First-principles data

r2SCAN meta-GGA predicts that a neutral tin monovacancy (8-fold site) in Pt3Sn2 [Cmcm, orthorhombic] (supercell size: 30 atoms) has a density of states within about 0.4 eV of the Fermi level of 0.385 states/eV per atom.